- O-doped Rh Σ5 (210)[001] symmetric tilt grain boundary (fcc), A = 0.81 nm² per solute: r²SCAN (remark: not checked against measurements; the host has moments that may be an artifact) energy change on moving the solute from an interstitial site in bulk Rh to its most stable site on either fracture surface -3.40 eV
- oxygen at the coherent Rh(111)//Ru(0001) interphase boundary, area per solute 0.75 nm², surface cell ratio 1:1, relative rotation 0°, residual Ru strain -0.6% / -0.6%: r²SCAN (remark: not checked against measurements; an idealized interface, with no sites tried inside the Ru; the host has moments that may be an artifact; the conductor would break within itself first) free-surface segregation energy (interstitial, bulk Rh reference, solute on the Rh fracture face, negative = binding) -3.22 eV